Computed values

At the DFT (r2SCAN) level, Au on Si's site next to Sb on Si's site in diamond cubic Si (Fd-3m) (net spin 2 μB at charge 0 and 1 μB at charge -1) (remark: the spin is unsure; the carrier changes its orbital on the way; from an extrapolated curve; such barriers missed their lab check, and real ones can be far lower) shows a classical thermal barrier for electron capture from the 1D configuration-coordinate model, starting charge state 0 of 0.01 eV and a classical activation energy for hole capture at charge -1, from the CC diagram of 0.44 eV.
According to DD-r²SCAN, a magnesium substitutional on silicon in 4H-SiC (P6_3mc) (at a cubic (k) Si lattice site, total spin moment 1 μB in the -1 charge state and 0 μB in the -2 charge state) (remark: such barriers missed their lab check, and real ones can be far lower) has a classical thermal barrier for electron capture from the 1D configuration-coordinate model, starting charge state -1 of 1.58 eV, a Marcus barrier for electron capture in charge state -1 of 2.04 eV and an Eb (Marcus), hole capture, q = -2 of 0.53 eV.
At the hybrid DFT (HSE06) level, an osmium substitutional on hafnium in baddeleyite-type HfO2 (total spin moment of 1 μB in the -3 charge state and 0 μB in the -4 charge state, with a metastable structure in the -3 charge state) (remark: one charge is never the lowest (negative U); such barriers missed their lab check, and real ones can be far lower) shows a classical thermal barrier for electron capture from the 1D configuration-coordinate model, starting charge state -3 of 0.06 eV and a Marcus barrier for electron capture in charge state -3 of 0.06 eV.
According to hybrid DFT (HSE06), a boron substitutional on silicon paired with hydrogen at an interstitial site in beta-Si3N4 (total spin moment of 0 μB in the 0 charge state and 1 μB in the -1 charge state, with a metastable structure in the -1 charge state) (remark: it has rearranged away from the named sites; one charge is never the lowest (negative U); one vibration describes it poorly; from an extrapolated curve; such barriers missed their lab check, and real ones can be far lower) has a classical thermal barrier for electron capture from the 1D configuration-coordinate model, starting charge state 0 of 0.24 eV and a Marcus barrier for electron capture in charge state 0 of 0.10 eV.
At the DFT (r2SCAN) level, a vacancy on the oxygen sublattice paired with a vacancy on the oxygen sublattice in InGaZnO4 (P2/m) (ordered cations, at the O sites with nearest neighbours 1 Ga + 3 In (d_avg = 2.15 Å) and 1 Ga + 3 In (d_avg = 2.15 Å), spin moment 1 μB in the +3 charge state and 0 μB in the +2 charge state) (remark: one charge is never the lowest (negative U); such barriers missed their lab check, and real ones can be far lower) shows a classical thermal barrier for electron capture from the 1D configuration-coordinate model, starting charge state +3 of 0.09 eV, a Marcus barrier for electron capture in charge state +3 of 0.05 eV, a classical activation energy for hole capture at charge +2, from the CC diagram of 0.02 eV and an Eb (Marcus), hole capture, q = +2 of 0.01 eV.
At the HISS level, an arsenic substitutional on silicon paired with hydrogen at an interstitial site in alpha-quartz SiO2 (total spin moment of 1 μB in the -1 charge state and 0 μB in the -2 charge state, with a metastable structure in the -2 charge state) (remark: it has rearranged away from the named sites; one charge is never the lowest (negative U); the pair isn't bound at some charges; such barriers missed their lab check, and real ones can be far lower) shows a classical thermal barrier for electron capture from the 1D configuration-coordinate model, starting charge state -1 of 0.12 eV and a Marcus barrier for electron capture in charge state -1 of 0.10 eV.